* α-quartz SiO2 (P3221), (Al(Si)–N(O)) defect complex, charge 0, spin 1, about C1 symmetry, nucleus: Al with 3 O at 1.69 to 1.70 Å and 1 N at 1.93 Å, part of the defect, 1.93 Å from the atom with the most spin: DD-PBE0 on HSE06 geometries (remark: the isotropic part lacks core polarization) isotropic ²⁷Al HFCC -16.4 MHz, ²⁷Al anisotropic hyperfine constant b (A∥ = a + 2b) 1.17 MHz
* wurtzite AlN, (O(N)–V(Al)) defect complex, charge 0, spin 1, about Cs symmetry, nucleus: Al with 4 N at 1.87 to 1.89 Å, 1.87 Å from the atom with the most spin, mean of 2 alike, the higher in isotropic coupling's size of 2 such: PBEsol on HSE06 geometries (remark: the isotropic part lacks core polarization) isotropic ²⁷Al HFCC -11.3 MHz, ²⁷Al anisotropic hyperfine constant b (A∥ = a + 2b) 0.57 MHz
* theta-Al2O3, V(O), charge -1, spin 1/2, on the O site with 3 Al at a mean 1.79 Å, about Cs symmetry, nucleus: Al with 5 O at 1.89 to 2.07 Å, with the most spin: DD-PBE0 on HSE06 geometries (remark: the isotropic part lacks core polarization) isotropic ²⁷Al HFCC 790 MHz, ²⁷Al anisotropic hyperfine constant b (A∥ = a + 2b) 22.0 MHz
* monoclinic HfO2, Al(Hf), charge 0, spin 1/2, about C1 symmetry, nucleus: Al with 6 O at 1.85 to 2.10 Å, part of the defect, 2.1 Å from the atom with the most spin: PBEsol on HSE06 geometries (remark: a lower, rearranged state exists; the isotropic part lacks core polarization) isotropic ²⁷Al HFCC -15.6 MHz, ²⁷Al anisotropic hyperfine constant b (A∥ = a + 2b) 0.48 MHz
* InGaZnO4 (P2/m), Al on Zn's site next to a vacancy of In, Ga and Zn ordered in rows, charge -1, spin 1/2, on the In site with 6 O at a mean 2.19 Å, about Cs symmetry, nucleus: Al with 4 O at 1.75 to 1.84 Å, part of the defect, 5.74 Å from the atom with the most spin: r2SCAN on HSE06 geometries (remark: the isotropic part lacks core polarization) isotropic ²⁷Al HFCC -0.02 MHz, ²⁷Al anisotropic hyperfine constant b (A∥ = a + 2b) 0.09 MHz
* diamond cubic Si, (Al(Si)–Cr(i)) defect complex, charge 0, spin 5/2, about C3v symmetry, nucleus: Al with 4 Si at 2.36 to 2.49 Å and 1 Cr at 2.51 Å, part of the defect, 2.51 Å from the atom with the most spin: DD-PBE0 on HSE06 geometries (remark: the isotropic part lacks core polarization) isotropic ²⁷Al HFCC -6.18 MHz, ²⁷Al anisotropic hyperfine constant b (A∥ = a + 2b) -0.16 MHz
* wurtzite GaN (P63mc), Al on Ga's site next to interstitial N, charge +1, spin 1, about Cs symmetry, nucleus: Al with 4 N at 1.85 to 1.90 Å, part of the defect, 2.69 Å from the atom with the most spin: PBEsol on HSE06 geometries (remark: the isotropic part lacks core polarization) isotropic ²⁷Al HFCC 29.7 MHz, ²⁷Al anisotropic hyperfine constant b (A∥ = a + 2b) 4.26 MHz